At the r2SCAN+SOC level, the hexagonal Au4LaBa(11-20) surface (P6/mmm, hexagonal) (7.1 Å film) shows a WF of 3.43 eV. At the DFT-PBEsol level, rhombohedral Al3ZnScHf (R3m, rhombohedral) shows a near-Fermi-level density of states (DOS, window half-width ≈ 0.4 eV) of 0.621 states/eV per atom and a mixing enthalpy with respect to R-3m Sc2ZnAl3 and R-3m Hf2ZnAl3 of 19.61 meV/atom. At the DFT (r2SCAN) level, a substitutional thallium impurity at the indium site (Tl_In) in InAg2MgF7 weberite (1 in 4) shows a substitution energy of 3.31 eV. According to DFT (r2SCAN), a substitutional tantalum impurity at the hafnium site (Ta_Hf) in orthorhombic NbTiHf2Si8 (C222, orthorhombic) (1 in 8) has a near-Fermi-level density of states (DOS, window half-width ≈ 0.4 eV) of 0.246 states/eV per atom. According to PBEsol+U, a substitutional antimony impurity at the nickel site (Sb_Ni) in spinel Ni2GeO4 (1 in 8) (remark: doubtful: the moment doesn't fit the electron count, so bands are partly filled on this k-mesh) has a calculated max. energy gap near E_F of 0.961 eV and a calculated HOMO-LUMO energy gap ΔE_HL of 0.000 eV. At the DFT-PBEsol level, a neutral native zinc interstitial (Zn_i) in monoclinic In2ZnPdPt2Hf3 (Cm, monoclinic) (27-atom cell) (remark: doubtful: it relaxed to a cell whose proportions differ from the given one's by over 8%) shows a near-Fermi-level density of states (DOS, window half-width ≈ 0.4 eV) of 0.400 states/eV per atom. At the PBEsol+SOC level, tetragonal CoLaC (P42/mmc, tetragonal) (remark: doubtful: the k-mesh, or the interpolation on it, may be too coarse) shows a near-Fermi-level density of states (DOS, window half-width ≈ 0.4 eV) of 0.734 states/eV per atom. At the hybrid DFT (HSE06) level, hexagonal Sn3In (P63/mmc, hexagonal) shows a calculated energy gap of 0.00 eV. At the SevenNet-l3i5 (machine-learned potential) level, Ca4Mg (P-421c) shows a lowest optical phonon frequency at Γ (imaginary shown as negative) of 70.83 cm-1. According to SCAN, a neutral aluminum antisite on the yttrium site (Al_Y) in cubic AlScYMg (F-43m, cubic) (32-atom cell, from the pure elements) (remark: doubtful: it includes the strain energy of another functional's geometry) has an E_f of 1.05 eV. At the DFT (r2SCAN) level, a substitutional nitrogen impurity at the carbon site (N_C) (next to 5 Al) in rhombohedral Zr2Al4C5 (R-3m, rhombohedral) (1 in 15) shows a near-Fermi-level density of states (DOS, window half-width ≈ 0.4 eV) of 0.090 states/eV per atom. According to BLYP, orthorhombic Al3Sr2 (Cmcm, orthorhombic) (remark: doubtful: it includes the strain energy of another functional's geometry) has an E_f of -0.44 eV atom⁻¹.